When Zn substituting for In in LaScIn [P4/nmm] (1 in 8) is calculated with HSE, the substitution energy is 0.72 eV.
We ran r2SCAN+rVV10+SOC on a Pb substitutional on In (Pb_In) (site 4 of 4) in triclinic In4AlAsSb4 [P1] (1-in-12 replacement) (remark: doubtful: it includes the strain energy of another functional's geometry) and found that its substitution energy is 1.16 eV.
We ran MACE-MPA-0 (machine-learned potential) on a Cl substitutional on S (Cl_S) (site 2 of 2) in monoclinic Y4GaAsS2 [P2/m] (1-in-8 replacement) and found that its substitution energy is 1.04 eV.
When an Ir substitutional on Lu (Ir_Lu) in monoclinic lutetium disilicate (Lu2Si2O7) [C2/m] (1-in-6 replacement) is calculated with BLYP (remark: doubtful: it includes the strain energy of another functional's geometry), the substitution energy is 9.61 eV.
We ran MACE-MPA-0 (machine-learned potential) on a C substitutional on N (C_N) in tetragonal LaPdGeN [P4/nmm] (1-in-8 replacement) and found that its substitution energy is 1.93 eV.
When a Co substitutional on Au (Co_Au) (site 2 of 4) in tetragonal Au9AgIn2 [P4/mmm] (1-in-18 replacement) is calculated with GGA-PBEsol, the substitution energy is 0.72 eV.
When Li substituting for Al (next to 7 Al and 5 Mn) in γ2-Mn5Al8 [R3m] (1 in 16) is calculated with r²SCAN, the substitution energy is 0.49 eV.
We ran HSE on a S substitutional on Br (S_Br) (site 3 of 4) in rhombohedral Sc7CBr12 [R3] (1-in-24 replacement) (remark: doubtful: the cells may be in different spin or electronic states, so their differences needn't come from the stated change) and found that its substitution energy is -0.01 eV.
When a Zn substitutional on Fe (Zn_Fe) in monoclinic FeIr4 [C2/m] (1-in-6 replacement) is calculated with optPBE-vdW (remark: doubtful: it includes the strain energy of another functional's geometry), the substitution energy is 0.15 eV.
We ran HSE on a Te substitutional on Sb (Te_Sb) (site 1 of 2) in monoclinic ordered AlAs0.6Sb0.4 [Cm] (1-in-6 replacement) (remark: doubtful: it includes the strain energy of another functional's geometry) and found that its substitution energy is 0.66 eV.
When a Bi substitutional on Ga (Bi_Ga) in MAX-phase Ta2GaC (1-in-8 replacement) is calculated with r²SCAN, the substitution energy is 2.32 eV.
When an Y substitutional on Sc (Y_Sc) in tetragonal Sc2Pd8Te [P4/mmm] (1-in-6 replacement) is calculated with r²SCAN, the substitution energy is 0.08 eV.
We ran r²SCAN on As substituting for P in La8P3NS3 [R-3m] (1 in 6) and found that its substitution energy is 0.15 eV.
When an Ag substitutional on Zn (Ag_Zn) in tetragonal Ru2ZnAl3 [P4/mmm] (1-in-4 replacement) is calculated with GGA-PBEsol, the substitution energy is 0.15 eV.
When a Bi substitutional on Sb (Bi_Sb) in tetragonal YZrSb [I4/mmm] (1-in-10 replacement) is calculated with r²SCAN, the substitution energy is 0.78 eV.
When a W substitutional on Te (W_Te) in α-tellurium(IV) oxide [P41212] (1-in-8 replacement) is calculated with GGA-PBEsol, the substitution energy is -0.81 eV.
We ran optB88-vdW on a Pb substitutional on Sb (Pb_Sb) (site 2 of 2) in trigonal AuSb4Te7 [P-3m1] (1-in-12 replacement) (remark: doubtful: it includes the strain energy of another functional's geometry) and found that its substitution energy is -0.45 eV.
We ran GGA-PBEsol on a C substitutional on Zn (C_Zn) in zinc aluminate spinel (1-in-8 replacement) and found that its substitution energy is 7.10 eV.
When Ca substituting for Mg in MgIr2In [Fm-3m] (1 in 8) is calculated with PET-OMat-S (machine-learned potential), the substitution energy is 0.74 eV.
We ran HSE on Cd substituting for Ga in chalcopyrite AgGaSe2 [I-42d] (1 in 10) (remark: doubtful: it includes the strain energy of another functional's geometry) and found that its substitution energy is 1.43 eV.
When a P substitutional on Te (P_Te) (next to 2 Bi, 3 In and 1 Sb) in monoclinic In2BiSbTe4 [P2/m] (1-in-16 replacement) is calculated with r²SCAN (remark: doubtful: the cells may differ in a second way, such as a distortion that only some of them made, so their differences needn't come from the stated change), the substitution energy is 0.55 eV.
When a Si substitutional on S (Si_S) in 2H-niobium(IV) sulfide (1-in-16 replacement) is calculated with HSE (remark: doubtful: it includes the strain energy of another functional's geometry), the substitution energy is 1.54 eV.
We ran HSE06+D3(BJ) on a Rh substitutional on Ti (Rh_Ti) in 1T-titanium disulphide (1-in-9 replacement) (remark: doubtful: it includes the strain energy of another functional's geometry) and found that its substitution energy is 3.22 eV.
We ran HSE on a Ge substitutional on Si (Ge_Si) in cubic Sc3SiC [Pm-3m] (1-in-7 replacement) and found that its substitution energy is -0.34 eV.